First-principles data

With DFT-r2SCAN, we obtain for Ba3Pb5O12 (space group R3) a formation energy of -1.69 eV atom⁻¹. With r2SCAN+rVV10, we obtain for orthorhombic cobalt oxide hydroxide (space group Pmn21, orthorhombic) a formation energy of -1.29 eV atom⁻¹. Calculations on cubic Li4Al3H13 (space group I-43m, cubic) with DFT-r2SCAN yield a mean atomic volume of 11.8 A^3/atom. Calculations on triclinic Li2TlBO3 (space group P-1, triclinic) with DFT-r2SCAN yield a net magnetization of 0.00 μB/atom. Calculations on rhombohedral GdHfN2 (space group R-3m, rhombohedral) with DFT-PBE yield a mean atomic volume of 13.3 A^3/atom. Calculations on orthorhombic BaHg3Se4 (space group I222, orthorhombic) with r2SCAN+rVV10 yield a bulk modulus B of 32 GPa. With DFT-r2SCAN, we obtain for orthorhombic K2NaLaAs2 (space group Ibam, orthorhombic) a density of 3.11 g cm⁻³, an energy above the lowest-energy combination of other phases of 68 meV per atom and an atomization energy per atom of 2.96 eV atom⁻¹. Calculations on orthorhombic Tl3OsO5 (space group Pmma, orthorhombic) (transition: Néel) with r2SCAN fit to orders yield a paramagnetic Curie temperature θp by total-energy mapping of magnetic orders of -47 K and a magnon bandwidth from energy mapping of 52 meV.